Computed values

We ran DFT (r2SCAN) on Pt (space group Fm-3m, no. 225) (in tension along [100], other stresses relaxed) (remark: a lower, probably false magnetic state was set aside; past the first instability in r2SCAN) and found that its separation of the neighboring platinum atoms pulled apart most under tensile loading to 7.5% strain is 2.857 angstrom, its separation of the neighboring platinum atoms pulled apart most under tensile loading to 10% strain is 2.884 angstrom, its separation of the neighboring platinum atoms pulled apart most under tensile loading to 12.5% strain is 2.914 angstrom, its separation of the neighboring platinum atoms pulled apart most under tensile loading to 15% strain is 2.946 angstrom, its separation of the neighboring platinum atoms pulled apart most under tensile loading to 17.5% strain is 2.978 angstrom and its separation of the neighboring platinum atoms pulled apart most under tensile loading to 20% strain is 3.012 angstrom.